Computed values

Q: What does DFT (LDA) give for ScSiW (P-62m)?
A: The formation energy is -0.45 eV per atom.

Task: estimate the vdW-DF-cx result for Sb4(BO4)(PO4)3 (Cm).
Answer: formation energy -1.78 eV per atom

When AlAu2 (γ) is measured, the formation enthalpy is -104.7 kJ/mol, or -0.3617 eV/atom.
Task: estimate the DFT-r2SCAN result for AlAu2 (Pnma).
Answer: formation energy -0.32 eV per atom

Experiment gives Na2O5Si2 (SOL-A) a formation enthalpy of -590.36 kcal/mol (298 K).
Q: What does DFT-r2SCAN give for κ-Na2O5Si2?
A: The formation energy is -2.73 eV per atom.

Task: estimate the DFT-r2SCAN result for Ruddlesden-Popper Mo2O7Sr3 (I4/mmm).
Answer: formation energy -2.70 eV per atom

When BiY (Fm-3m) is measured, the formation enthalpy is -44 kcal/mol (NaCl type).
Task: estimate the r²SCAN+rVV10 result for rock-salt BiY (Fm-3m).
Answer: formation energy -1.14 eV per atom

Q: What does r²SCAN+rVV10 give for K2MgSnS4 (I-4)?
A: The formation energy is -1.24 eV per atom.

Task: estimate the DFT-r2SCAN result for RaAlF5 (P212121).
Answer: formation energy -4.05 eV per atom

Q: What does r²SCAN+rVV10 give for LaO12Y7 (C2/c)?
A: The formation energy is -3.88 eV per atom.

Q: What does DFT-r2SCAN give for CaO5V3 (Cmcm)?
A: The formation energy is -2.73 eV per atom.

Q: What does DFT-r2SCAN give for MgSc5N6 (C2/m)?
A: The formation energy is -1.86 eV per atom.

Task: estimate the DFT-r2SCAN result for Hf5N7Sr (Cmcm).
Answer: formation energy -1.86 eV per atom